Fe2Al (P-3m1)
functional: DFT-LDA
lowest optical phonon at the zone centre (negative if imaginary): 203.1 cm⁻¹